Computed values

triclinic C₁₇H₁₆O₄ (P1, No. 1); r²SCAN+rVV10; mean Bader basin volume V_Bader of C: 9.3 Å^3; mean Bader basin volume V_Bader of H: 6.4 Å^3; mean Bader basin volume V_Bader of O: 14.4 Å^3